Simulation summary

Compound  Symmetry  System  Theory  Result
FeTiTe  F-43m  compare: mixture  RPBE against the same mixture  RPBE energy relative to the mixture of competing phases 37 meV atom⁻¹
LuAlO<sub>3</sub>  R3c  -  DFT (r2SCAN)  magnetic moment 0.0 Bohr magnetons per atom
LaHTe  P6<sub>3</sub>/mmc  (10-10) facet  r²SCAN+rVV10  VBM depth below vacuum 5.1 eV
cubic perovskite BaMoO3  Pm-3m  (110) surface  DFT (r2SCAN)  surface energy γ 1.5 J m-2
vacancy-ordered double perovskite K<sub>2</sub>SnBr<sub>6</sub>  Fm-3m  -  hybrid DFT (HSE06)  computed bandgap energy 2.3 eV
zinc-doped GaAs containing 5 mol% GaP, with a dopant concentration of 10^16 cm⁻³, after growth in 10^−2 bar of hydrogen at 700 °C and anion share 0.89 followed by annealing at 500 °C  -  -  Ours   (r²SCAN)  acceptor energy level 0.0233 eV; solute supersaturation Δμ -1.31 eV
RuBe<sub>2</sub>Si  Fm-3m  -  DFT (r2SCAN)  formation energy from the elements 0.0 eV per atom
ScGa2AlO6  R3  -  DFT (r2SCAN)  average volume per atom 10 Å³ per atom
Tl2HgSnTe4  I-42m  -  r²SCAN+rVV10  mass density 7.90 g/cc; decomposition energy ΔE<sub>d</sub> (compound minus competing phases) -17 meV atom⁻¹; cohesive energy per atom 2.66 eV per atom
Cs<sub>3</sub>TlV<sub>2</sub>O<sub>6</sub>F<sub>2</sub>  C2  -  DFT (r2SCAN)  average volume per atom 21 Å³ per atom
Ba<sub>2</sub>PdAu  P2<sub>1</sub>/m  (100) facet  DFT (r2SCAN)  work function Φ 3.0 eV
Rh<sub>6</sub>PbGe<sub>4</sub>  P-6m2  (20-21) facet  learned potential, on a structure that it relaxed and DFT didn't  N adsorption energy from a machine-learned potential (structure relaxed with the same potential) -0.23 eV; O adsorption energy from a machine-learned potential (structure relaxed with the same potential) 0.50 eV; MLIP adsorption energy difference (N minus O) at MLIP-optimized geometries -0.72 eV
KMo2P2  I4/mmm  -  DFT (PBE)  formation energy from the elements -0.4 eV per atom
schafarzikite-type ZnSb<sub>2</sub>O<sub>4</sub>  -  -  DFT (r2SCAN)  formation energy from the elements -1.5 eV per atom
Cs<sub>2</sub>PdPt  Amm2  -  r²SCAN+rVV10  magnetic moment 0.0 Bohr magnetons per atom
Rb2LiScCl6  Fm-3m  -  r²SCAN+rVV10  mass density 2.89 g/cc; decomposition energy ΔE<sub>d</sub> (compound minus competing phases) -18 meV atom⁻¹; cohesive energy per atom 3.95 eV per atom